compound & symmetry & functional & ε(0) & experimental value \\
\hline
aluminum vanadium oxide Al₂VO₅ & C2/c & r2SCAN, with HSE06's ε∞ & 17.8 & - \\
CaGeN₂ & Pna2₁ & r2SCAN & 12.0 & - \\
In8As2Se9 & P3 & r2SCAN+rVV10 & 10.3 & - \\
lithium tin sulfide Li₂SnS₂ & P3̄m1 & r2SCAN & 81.2 & - \\
titanium vanadium oxide Ti₂V₃O₁₀ & Pmn2₁ & r2SCAN+U, with HSE06's ε∞ & 104.4 & - \\
sodium niobium oxide & R3̄ & r2SCANh & 14.9 & NaNbO3 (Pbcm): static permittivity 600 (single crystal) \\
zinc blende Ge₀.₅Si₀.₅ & F4̄3m & HSEsol & 12.4 & - \\
tantalum(V) oxybromide & P4₂/mnm & r2SCAN & 28.3 & - \\